DFT results

At the r2SCAN+rVV10 level, C17H11FN4O3S2 [#2] shows a nearest neighbours (C–S) of 1.73 Å. According to r2SCAN+rVV10, ordered Ba0.5Ca0.5Te [#160] has a calculated band gap of 1.9 eV. According to r2SCAN, YB [#123] has a states at the Fermi level of 0.35 per eV per atom. According to r2SCAN+rVV10, ordered InSe0.25S0.75 [#31] has a band centre from the valence band top (filled shells, S 3p) of -2.71 eV.